DFT results

Q: What does RPBE on rescaled PBEsol geometries give for the silicon impurity atom on the (110) facet of Mo (Im-3m) (unreconstructed, with the step along [1-11], on the vicinal (5 4 -1) surface with terraces 11.5 Å wide, one Si per 8.1 Å of step) (remark: not checked against measurements)?
A: The E_terrace − E_step (total energies at the most stable site of each kind, positive if the step is preferred) is 0.24 eV, the shift in step-edge energy per unit length for terrace-to-step transfer of silicon is -29 meV/Å, the log10 of the step-to-terrace site occupancy ratio (most stable site of each, dilute Boltzmann estimate at 25 °C) is 4.1, the log10 of the step-to-terrace site occupancy ratio (most stable site of each, dilute Boltzmann estimate at 200 °C) is 2.6 and the log10 of the step-to-terrace site occupancy ratio (most stable site of each, dilute Boltzmann estimate at 400 °C) is 1.8.

Q: What does rev-vdW-DF2 give for CH2 adsorbate on a clean CoSi2(111) substrate ending in a Si/Co/Si trilayer (coverage 0.91 per nm², intact)?
A: The length of the shortest adsorbate-to-surface C-Si bond is 1.84 Å.

Q: What does rev-vdW-DF2 with HSE06 band edges give for the B_O defect in bixbyite In2O3 (Ia-3) (with the pure elements as reservoirs) (remark: an unsure finite-size correction; not checked against measurements)?
A: The formation energy with the Fermi level at midgap is -0.99 eV and the q minimizing the formation energy E_f(q) at E_F = E_g/2 above the VBM is 5 e.

Q: What does r²SCAN on HSE06 geometries give for the Al_Ti defect in anatase TiO2 (charge 0, spin 1/2, about Cs symmetry, nucleus: O with 3 Ti at 1.92 to 2.00 Å, 2.72 Å from the atom with the most spin, mean of 2 alike) (remark: a lower, rearranged state exists)?
A: The eQV_zz/h at the ¹⁷O nucleus is -0.99 MHz and the atomic spin population (Voronoi partitioning) is 0.046 electrons.

Task: estimate the RPBE//r²SCAN+rVV10 result for the etch step *Al + *OH + HBr(g) → *Al-Br + H2O(g) (HBr turning OH into H2O) on hydroxylated α-Al2O3(1-102), with 4.1 terminal OH and 4.1 bridging OH per nm² (1.22 nm² cell) (remark: not checked against measurements; a better way to the gas may need less).
Answer: desorption energy (E_des) of the gas-phase product 0.88 eV

Task: estimate the r²SCAN+rVV10 result for Er-doped polar orthorhombic Hf0.5Zr0.5O2 (Pca2₁) with Er on 12.5% of cation sites and charge-compensating vacancies on 3.12% of O sites (stress-free, one quasi-random Hf14Zr14Er4O62 cell).
Answer: effective coordination number around Er 6.8, mean Er bond length 2.278 Å, effective coordination number around Hf 6.5, mean Hf bond length 2.121 Å, effective coordination number around Zr 6.6 and mean Zr bond length 2.142 Å

Task: estimate the PBEsol on r²SCAN+rVV10 geometries result for tetragonal-phase (P4mm) BaTiO3(001) with SrO-terminated SrRuO3(001) top and bottom contacts shorted together (25 cation planes thick, ending in TiO2, cubic perovskite SrRuO3 strained to fit the film, abrupt single-domain model) (remark: not checked against measurements; a band edge is near the Fermi level in r2SCAN+rVV10, so carriers may spill into the film).
Answer: E_z in the film (+z along the out-of-plane polarization) -1.7 MV/cm

Task: estimate the DFT-PBEsol result for H randomly substituted for C in TaC (Fm-3m) (5.8 per 100 lattice sites, or 12% of the C sites).
Answer: root mean square deviation (RMSD) of atomic positions from the lattice sites 0.04 Å and largest principal strain against the perfect crystal at equal volume (in any cell, uncertain by up to 2 points) 0.1 %

Q: What does HSE06 ΔSCF on r²SCAN+rVV10 geometries give for an O atom (in H3O3Si; bonded to H and O; accepting an H bond from O, donating an H bond to O) of the adsorbed product of the step O-SiH3* + O3 → O-SiH2(OOOH)* (earlier: SiH3(NiPr2) binds at O-H and loses NiPr2 as HNiPr2) on low-cristobalite SiO2 (101) facet terminated by single silanols at 4.9/nm² (coverage 0.61 per nm²) (remark: not checked against measurements; the product may have lower forms; less sure, as electrons probably drifted into a level that the hole pulls down)?
A: The ΔBE(O 1s) vs. O bonded to O in O3(g) is -2.00 eV.

Q: What does r²SCAN+rVV10 give for the reaction P-O + HCl → P-Cl + H-O of one molecule with one P-O bond in P-doped silica glass (PSG, atomic P/Si = 1/8, Si32P4O74 supercell) (at one 1.58 Å bond picked for a low transition state, with the attacked P bonded to 4 O, and the leaving O to 1 P and 1 Si at an angle of 137° to the bond) (remark: the glass is a bond-switching model)?
A: The zero-point contribution to the precursor-state energy (referenced to the gas-phase molecule and pristine glass) is 0.06 eV and the zero-point energy correction to the reaction energy (relative to the free gas and the empty glass) is 0.14 eV.

Task: estimate the B2GP-PLYP-D3(BJ)//ωB97X-D3(BJ) result for dissociative electron ionisation of isolated MoH2Cl to MoH2⁺ + Cl + 2e⁻ (cation rearranged) (remark: not checked against measurements).
Answer: thermochemical threshold at 0 K 10.94 eV

Q: What does ωB97M(2)//PBE0-D3(BJ) give for the gas-phase reaction Rh(MeCp)(cod) + H2 → RhH(cod) + MeCpH (cod: 1,5-cyclooctadiene) (remark: not checked against measurements; far from the other functionals)?
A: The ΔH_rxn at 298 K is 243.0 kJ mol⁻¹.

Task: estimate the DFT (r2SCAN) result for the (111) CTB in BN (F-43m) (a rotation twin, with 2×10²⁰ free holes per cm³) (remark: not checked against measurements).
Answer: fault energy per unit area 93.3 mJ/m²

Q: What does r²SCAN+rVV10 give for La-substituted wurtzite Al0.67Sc0.33N (16.7% cation-site substitution) ((0001) film at +2% biaxial strain, one quasi-random Al24Sc16La8N48 cell, lowest unconstrained path found for polarization reversal in 48 formula units) (remark: not checked against measurements)?
A: The transition-state energy for polarization switching, relative to the initial polar state is 28.0 meV per formula unit.

Task: estimate the CCSD(T)//ωB97X-D3(BJ) result for dissociative electron attachment to gas-phase CF3OCHF2 yielding rearranged CF3OCHF⁻ and F (parent molecule: difluoromethyl trifluoromethyl ether) (remark: not checked against measurements).
Answer: thermochemical threshold at 0 K 1.96 eV

Q: What does r²SCAN on r²SCAN+rVV10 geometries give for a freestanding (100)-oriented HfO2 thin film 6 cation layers thick, cut from the ferroelectric orthorhombic Pca2_1 phase (polar axis c, 1×2 cell, bare, doped with 2 N for O and 1 O vacancy per 51 Å² cell, dopants in the outermost cation layer) (remark: not checked against measurements; the doped film is only metastable)?
A: The dopant solution energy referenced to NH3 (taken up) and H2O (released) is 2.910 eV per N and the change in vacuum-level discontinuity on dopant incorporation (surface near the dopants minus remote surface) is -0.26 eV.

Task: estimate the HSE06-D3(BJ)//r²SCAN+rVV10 with a ωB97M-V cluster correction result for the etch step (*Si)SiF3 + HF(g) → *SiH + SiF4(g) (HF breaking the last Si-Si back bond; once the site has reacted with 2 HF) on Si0.5Ge0.5(100)-(2×1):H (one H per dimer atom) (at the Si that starts bonded to F at 1.58, F at 1.59, F at 1.59 and Si at 2.33 Å, whose 2.33 Å bond breaks, 1.22 nm² cell) (remark: not checked against measurements; one random arrangement of the alloy).
Answer: initial-state adsorption energy E_ad (negative for binding) -0.22 eV

Task: estimate the RPBE ΔSCF on r²SCAN+rVV10 geometries result for an Al atom (bonded to 3 C, and to N of the surface) of intact adsorbed AlMe3 on bare TiN(100) (coverage 0.86 per nm²) (remark: not checked against measurements).
Answer: core-level Al 2p3/2 binding-energy shift (relative to Al bonded to 3 C in gaseous AlMe3, after adding the adsorbate-free surface's work function) -3.27 eV

Task: estimate the RPBE//r²SCAN+rVV10 result for the reaction Cu* + Cl* → Cu vacancy + CuCl(g) at a top Cu atom (originally bonded to 3 Cl) on (110) CuCl (1.60 nm² cell) (remark: not checked against measurements; the whole slab distorted, so it may not be the real surface).
Answer: etch product desorption energy 1.68 eV

Q: What does CCSD(T)//ωB97X-D3(BJ) give for the gas-phase dissociative ionization e⁻ + nBu → C2H5⁺ + C2H4 + 2 e⁻ (parent molecule: butyl radical) (remark: not checked against measurements)?
A: The thermochemical threshold at 0 K is 9.00 eV.

Task: estimate the binary-encounter-Bethe (BEB) theory on Hartree-Fock orbitals with an ωB97M-V threshold result for gaseous ZnMe(OtBu) (name: (tert-butoxo)(methyl)zinc) (remark: not checked against measurements).
Answer: ⟨σ_ion v⟩ for Maxwellian electrons at kT_e = 2 eV 3.3e-16 m³/s, ⟨σ_ion v⟩ for Maxwellian electrons at kT_e = 3 eV 2.8e-15 m³/s, ⟨σ_ion v⟩ for Maxwellian electrons at kT_e = 5 eV 2e-14 m³/s and ⟨σ_ion v⟩ for Maxwellian electrons at kT_e = 10 eV 1.1e-13 m³/s

Task: estimate the binary-encounter-Bethe (BEB) theory on Hartree-Fock orbitals with an ωB97M-V threshold result for gaseous CH2C≡CH (name: propargyl radical) (remark: not checked against measurements).
Answer: ⟨σ_ion v⟩ for Maxwellian electrons at kT_e = 2 eV 2.5e-16 m³/s, ⟨σ_ion v⟩ for Maxwellian electrons at kT_e = 3 eV 1.7e-15 m³/s, ⟨σ_ion v⟩ for Maxwellian electrons at kT_e = 5 eV 9.9e-15 m³/s and ⟨σ_ion v⟩ for Maxwellian electrons at kT_e = 10 eV 4.8e-14 m³/s

Task: estimate the binary-encounter-Bethe (BEB) theory on Hartree-Fock orbitals with an ωB97M-V threshold result for gaseous Ir(C5Me5)(cod) (name: (1,5-cyclooctadiene)(pentamethylcyclopentadienyl)iridium) (remark: not checked against measurements; Hartree-Fock's electronic state may differ from DFT's).
Answer: maximum total ionisation cross section by electron impact 49.4 Å² and electron energy at the ionization cross section maximum 74 eV

Q: What does r²SCAN+rVV10 give for a shorted capacitor of tetragonal (P4mm) PbTiO3 (001) between Pt(001) electrodes (17 cation planes thick, ending in TiO2, fcc Pt strained to fit the film, abrupt single-domain model, with Nb in place of all the outermost cations at its top interface, polarized away from the top interface, planes counted from the interface that the polarization points away from) (remark: not checked against measurements)?
A: The electronic density of states D(E_F) in cation layer 1 is 0.10 per eV per cation, the electronic density of states D(E_F) in cation layer 2 is 0.0060 per eV per cation, the electronic density of states D(E_F) in cation layer 3 is 0.0035 per eV per cation, the electronic density of states D(E_F) in cation layer 4 is 8.9e-05 per eV per cation, the electronic density of states D(E_F) in cation layer 5 is 8.7e-05 per eV per cation and the electronic density of states D(E_F) in cation layer 6 is 6.5e-06 per eV per cation.